Simulation summary

- single Nb-for-Co substitution 4.3 Å under the mixed Co–Si termination of CoSi(100): rev-vdW-DF2 z(Nb) − z(top atoms of clean surface) -4.23 angstrom, Nb off-centering distance 0.12 angstrom, nearest-neighbor Nb–Si distance 2.42 angstrom, nearest-neighbor Nb–Co distance 2.68 angstrom, q_Bader(Nb) 0.75 e, Δr_max (host atoms) 0.28 angstrom
- Al-terminated θ-CuAl2(001) surface with one Al atom at 4.7 Å depth replaced by Nb: rev-vdW-DF2 z(Nb) − z(top atoms of clean surface) -4.70 angstrom, Nb off-centering distance 0.26 angstrom, nearest-neighbor Nb–Al distance 2.67 angstrom, nearest-neighbor Nb–Cu distance 2.70 angstrom, q_Bader(Nb) 0.14 e, Δr_max (host atoms) 0.21 angstrom